r2SCAN run on HP3-SiS2, under biaxial strain of +0.8% in the (100) plane finished: strain energy per atom = 0.626 meV per atom, average in-plane stress (tensile positive) = 0.625 GPa
HSE06 run on MgGd3O [Pm-3m, #221] (remark: not the ground state; without LO-TO splitting) finished: ω_max(Γ) = 309 cm^-1